Neutral fluorine at an interstitial site in rhombohedral InGaZnO4 (space group R3m) (pure-element reservoirs, 28-atom supercell) was studied in DFT (r2SCAN), where its formation energy E_f equals 0.35 eV. A neutral vacant zirconium site (3-fold site) in hexagonal ZrMoN2 (space group P-6) (pure-element reservoirs, 36-atom supercell) was studied in PET-OMat-S (machine-learned potential), where its formation energy E_f equals 3.51 eV. Within SevenNet-0+D3(BJ) (machine-learned potential), a neutral vacant gallium site in a sheet of NiGa2S4 (pure-element reservoirs, 28-atom supercell) is found to have a formation energy E_f of 2.09 eV. Within SevenNet-l3i5 (machine-learned potential), a neutral vacant antimony site in cubic In4Sb3As (space group P-43m) (pure-element reservoirs, 32-atom supercell) is found to have a formation energy E_f of 1.69 eV. Within DFT-PBEsol, a neutral vacant cadmium site (site 1 of 2) in rhombohedral Cd3Zn2O5 (space group R-3m) (pure-element reservoirs, 30-atom supercell) is found to have a formation energy E_f of 3.36 eV. Within DFT-PBE, a neutral vacant antimony site (next to 3 Ga and 1 In) in trigonal InGaAlSb3 (space group P3m1) (pure-element reservoirs, 24-atom supercell) (remark: doubtful) is found to have a formation energy E_f of 2.19 eV. Within PET-MAD-S 1.6+D3(BJ) (machine-learned potential), a neutral vacant sulfur site in rhombohedral Al2SeS (space group R3m) (pure-element reservoirs, 28-atom supercell) is found to have a formation energy E_f of 4.31 eV. A neutral vacant germanium site (site 2 of 3) in rhombohedral Ge7Si (space group R3) (32-atom host supercell, Ge-rich regime) was studied in DFT-PBE (remark: doubtful: it includes the strain energy of another functional's geometry), where its formation energy E_f equals 0.45 eV. Within PET-OMat-S+D3(BJ) (machine-learned potential), a neutral Li vacancy in Li2O (space group Fm-3m) (48-atom cell, Li-rich) is found to have a formation energy E_f of 3.58 eV. Within PBE+D3(BJ), a neutral gold-on-lithium antisite (next to 4 Ge and 4 Li) in cubic Li2AuGe (space group F-43m) (pure-element reservoirs, 32-atom supercell) (remark: doubtful: it includes the strain energy of another functional's geometry) is found to have a formation energy E_f of 1.02 eV. Within DFT-PBE, a neutral vacant oxygen site in tetragonal YOCl (space group P4/nmm) (pure-element reservoirs, 24-atom supercell) is found to have a formation energy E_f of 6.31 eV. Within DFT-PBE, a neutral Si-on-Sn antisite in Sn2SiGeO8 (space group Immm) (24-atom cell, from the pure elements) (remark: doubtful: it includes the strain energy of another functional's geometry) is found to have a formation energy E_f of -2.53 eV. Within DFT-PBEsol, a neutral vacant nitrogen site in rhombohedral InBNSb (space group R3m) (pure-element reservoirs, 28-atom supercell) is found to have a formation energy E_f of 1.32 eV. Within DFT-PBEsol, neutral hydrogen at an interstitial site in monoclinic InGaAl4N6 (space group Cm) (pure-element reservoirs, 36-atom supercell) is found to have a formation energy E_f of 2.18 eV. Within DFT (r2SCAN), a neutral antimony-on-scandium antisite in half-Heusler ScNiSb (space group F-43m) (pure-element reservoirs, 48-atom supercell) is found to have a formation energy E_f of 3.66 eV. Within SevenNet-0 (machine-learned potential), a neutral W vacancy in TiW (space group Pm-3m) (32-atom cell, W-rich) is found to have a formation energy E_f of 2.59 eV.